Calculated properties

B3LYP-D4/C-PCM run on transition state in the aqueous cleavage of the Zr-N bond of Zr(OH)3-NHZr(OH)3 (a cluster model of the oxidised surface of a nitride of Zr) by OH⁻, 3 further explicit waters, etchant at 1 mol/L, hydrolysis; at this point: Zr-N breaks finished: Zr–N distance to the leaving group = 3.343 Å, imaginary frequency magnitude = 87 cm^-1
B3LYP-D4/C-PCM run on TS1 of aqueous Zr-N scission by HCl in the surface-oxidised Zr nitride cluster model ZrF3-NH2, 3 further explicit waters, etchant at 1 mol/L, its parts already together, a path on which the metal first binds the new group; at this point: Zr-Cl forms finished: Zr–N distance to the leaving group = 2.350 Å, imaginary frequency magnitude = 65 cm^-1, Zr-Cl distance (forming bond) = 3.146 Å, angle between the forming bond and the leaving-group bond = 142 deg